| Crystal | System | Theory | Remark | Result |
|---|---|---|---|---|
| vacant O site in amorphous In–Ga–Zn oxide (In:Ga:Zn = 1:3:6) | - | r2SCAN meta-GGA | a learned potential made the glass; not checked against measurements; the RPA puts such levels lower in energy; some of its traps are shallow in r2SCAN, and may ionise in a larger cell | standard deviation of the (+2/0) charge transition level over sites 0.30 eV; standard deviation of the (+2/0) charge transition level over sites, after any downhill hop in each charge state 0.29 eV; standard deviation over sites of the +2/0 transition level, both charges at one site 0.28 eV |
| zincblende GaP | N–vacancy defect pair (N_P–Va_P), lowest-energy configuration for each charge state | HSE06 hybrid DFT | not checked against measurements | formation energy relative to the unstrained crystal at -1.5% hydrostatic volume strain, charge -1, Fermi energy at the valence band edge -352 meV; formation energy relative to the unstrained crystal at +1.5% hydrostatic volume strain, charge -1, Fermi energy at the valence band edge 324 meV; strain-induced change in formation energy of the defect in charge state -1 with the Fermi level at the valence band maximum, most favourable orientation, (001) biaxial strain of -2% -1069 meV; strain-induced change in formation energy of the defect in charge state -1 with the Fermi level at the valence band maximum, most favourable orientation, (001) biaxial strain of +2% 130 meV; strain-induced shift in formation energy for the lowest-energy defect orientation, uniaxial stress along [110], -1% strain, q = -1, EF = E_VBM -290 meV; strain-induced shift in formation energy for the lowest-energy defect orientation, uniaxial stress along [110], +1% strain, q = -1, EF = E_VBM 23 meV |